First-principles data

Compound & Space group & Case & Method & Result \\
\hline
BaCaO2 & P4/nmm & - & PET-OMat-S (machine-learned potential) & elastic constant C11 -21.79 GPa; elastic constant C12 180.2 GPa; elastic constant C13 39.28 GPa; elastic constant C33 111.4 GPa; elastic constant C44 22.00 GPa \\
Cd$_5$SSe$_3$Te & R3m, No. 160 & - & PET-OMat-S (machine-learned potential) & lowest optical phonon at the zone centre (negative if imaginary) -29.73 cm⁻¹ \\
Cs3F6Tb & Fm-3m & - & B1WC & net magnetic moment 0.60 μB/atom \\
Sn$_5$S$_2$Se$_2$Te & C2/m, No. 12 & at the lattice parameters of Ge$_5$S$_2$Se$_2$Te & DFT (PBEsol) & density of states within about 0.2 eV of the Fermi level 0.151 states/eV per atom \\
Ti$_5$MoRh$_4$ & P4/mmm, No. 123 & - & LDA (VWN) & theoretical band gap 0.00 eV \\
Ta$_3$Ir$_4$Ti & P4/mmm, No. 123 & - & DFT (r2SCAN) & density of states within about 0.2 eV of the Fermi level 0.670 states/eV per atom \\
In$_6$N$_4$PAs & P3m1, No. 156 & - & rSCAN & theoretical band gap 0.00 eV \\
Ba$_2$PdCu$_3$Ga$_4$ & P-4m2, No. 115 & - & DFT (r2SCAN) & density 6.680 g/cm³; mean distance to the nearest neighbour 2.692 Å; lattice constant a 4.386 Å; lattice constant c 10.99 Å; mean distance from the Cu site to its first shell of neighbours 2.589 Å \\
GaAl$_2$P$_3$ & P3m1, No. 156 & uniaxial strain ∥ [0001]: -0.8% & GFN1-xTB (tight binding) & energy relative to the unstrained cell 0.442 meV/atom; uniaxial stress, positive in tension -0.897 GPa \\
Ta$_2$Sn$_3$S$_6$Se$_4$ & P3m1, No. 156 & at p = 1.5 GPa & hybrid DFT (HSE06) & density of states within about 0.4 eV of the Fermi level 0.204 states/eV per atom \\
TaZnAl$_2$ & P4/mmm, No. 123 & - & HSE12s & lowest optical phonon at the zone centre (negative if imaginary) 143.6 cm⁻¹ \\
Bi2Ge2O7 & Fd-3m & +1.2% uniaxial strain along [001] & hybrid DFT (HSE06) & density 8.567 g/cm³; mean distance to the nearest neighbour 2.005 Å; shortest distance from O to its first shell of neighbours 1.926 Å; longest distance from O to its first shell of neighbours 2.199 Å; mean transverse strain -0.353 % \\